Simulation summary

ScBeSi (No. 187) / a calculation of the electrons' pair interaction (RPA screening on LDA's bands) / screened Coulomb repulsion μ 0.26
rocksalt indium phosphide (No. 225) / a calculation of the electrons' pair interaction (RPA screening on LDA's bands) / screened Coulomb repulsion μ 0.35